Simulation summary

ordered CaSe₀.₈Te₀.₂ (I4/m, no. 87), ε_biax = -3% in the (001) plane by DFT-PBEsol => static k value 12